- Bi2HfO4S [P21/c]: r2SCAN+rVV10 CB to CB+1 separation ΔE at the CBM k-point 0.52 eV, closest approach in energy of the top valence band to the next lower band around the VBM 0.00 eV, mh* along the lightest direction 0.51 m₀, mh* along the heaviest direction 25.68 m₀, absolute VBM offset between spin channels 0.00 eV, energy separation to the next band at the valence band maximum 0.05 eV
- GaN [P4/nmm]: r2SCAN+rVV10 CB to CB+1 separation ΔE at the CBM k-point 0.48 eV, closest approach in energy of the top valence band to the next lower band around the VBM 0.81 eV, mh* along the lightest direction 0.87 m₀, mh* along the heaviest direction 1.44 m₀, absolute VBM offset between spin channels 0.00 eV, energy separation to the next band at the valence band maximum 1.02 eV; vs experiment: GaN (wurtzite, P63mc): hole mass 0.8 m_e (approximate)
- Na2GeS3 [P21/c]: r²SCAN CB to CB+1 separation ΔE at the CBM k-point 0.38 eV, closest approach in energy of the top valence band to the next lower band around the VBM 0.05 eV, mh* along the lightest direction 0.47 m₀, mh* along the heaviest direction 4.21 m₀, absolute VBM offset between spin channels 0.00 eV, energy separation to the next band at the valence band maximum 0.29 eV
- Ca3Al2Ge3O12 [I41/acd]: r²SCAN CB to CB+1 separation ΔE at the CBM k-point 1.38 eV, closest approach in energy of the top valence band to the next lower band around the VBM 0.00 eV, mh* along the lightest direction 2.08 m₀, mh* along the heaviest direction 9.23 m₀, absolute VBM offset between spin channels 0.00 eV, energy separation to the next band at the valence band maximum 0.00 eV
- Ra2PbTiO6 [P4mm]: r²SCAN CB to CB+1 separation ΔE at the CBM k-point 2.81 eV, closest approach in energy of the top valence band to the next lower band around the VBM 0.26 eV, mh* along the lightest direction 1.19 m₀, absolute VBM offset between spin channels 0.00 eV, energy separation to the next band at the valence band maximum 0.36 eV
- Ca2InGa2GeSi2O12F [P21/m]: r²SCAN CB to CB+1 separation ΔE at the CBM k-point 1.76 eV, closest approach in energy of the top valence band to the next lower band around the VBM 0.01 eV, mh* along the lightest direction 2.36 m₀, absolute VBM offset between spin channels 0.00 eV, energy separation to the next band at the valence band maximum 0.16 eV
- MnV4S8 [F-43m]: r²SCAN CB to CB+1 separation ΔE at the CBM k-point 0.00 eV, closest approach in energy of the top valence band to the next lower band around the VBM 0.00 eV, mh* along the lightest direction 2.60 m₀, mh* along the heaviest direction 2.60 m₀, absolute VBM offset between spin channels 0.95 eV, energy separation to the next band at the valence band maximum 0.00 eV
- Sr3Sn2O5S2 [I4/mmm]: r2SCAN+rVV10 CB to CB+1 separation ΔE at the CBM k-point 2.09 eV, closest approach in energy of the top valence band to the next lower band around the VBM 0.00 eV, mh* along the lightest direction 0.81 m₀, absolute VBM offset between spin channels 0.00 eV, energy separation to the next band at the valence band maximum 0.00 eV